Simulation summary

Li₅GeN₃ [Cc]
functional: HSE06
calculated smallest direct gap: 3.98 eV

Sr₂HfSnN₄ [P2/m]
functional: HSE06
calculated smallest direct gap: 2.06 eV
mass density: 7.66 g/cm^3
formation energy with respect to competing phases: 123 meV/atom

NaAuF₄ [I4/mcm]
functional: r²SCAN
calculated smallest direct gap: 2.59 eV

RbLiO [Pnma]
functional: HSE06
calculated smallest direct gap: 4.02 eV

B₃AsS₆ [R3]
functional: HSE06
calculated smallest direct gap: 3.31 eV

LiBi(CO₃)₂ [C2]
functional: HSE06
calculated smallest direct gap: 5.58 eV
mass density: 4.63 g/cm^3

BaSrCaP2 [Cmc21]
functional: r²SCANh
calculated smallest direct gap: 2.02 eV
mass density: 3.41 g/cm^3
formation energy with respect to competing phases: 12 meV/atom

BaAu₂SnS₄ [C222₁]
functional: HSEsol
calculated smallest direct gap: 1.89 eV
calculated fundamental gap including spin–orbit effects: 1.43 eV
mass density: 6.45 g/cm^3
formation energy with respect to competing phases: -29 meV/atom
expt.: density = 6.34 g/cm³ (orthorhombic, calculated from lattice parameters)